DFT results

Crystal; Symmetry; Case; Functional; Result
Sr2Ta2O7; Cmc21; -; DFT (r2SCAN); maximum first-shell O–neighbour separation r_max 2.167 Å
CN6O; #62; P = 1 GPa; r2SCAN+D3(BJ); "maximum first-shell O–neighbour separation r_max 1.217 Å; relative volume change -5.868 %"
Sr2TeSeV4O16; C2/m; +0.5% uniaxial strain along [100]; DFT (r2SCAN); "maximum first-shell O–neighbour separation r_max 1.764 Å; strain averaged over the two transverse directions -0.051 %"
C6H10N2O4; #72; P = 6 GPa; HSE06+D3; "maximum first-shell O–neighbour separation r_max 1.262 Å; relative volume change -13.94 %"